ordered K<sub>0.5</sub>Na<sub>0.5</sub>F (P4/mmm, no. 123) was studied in optB88-vdW, where its volume per atom equals 16.4 A^3/atom.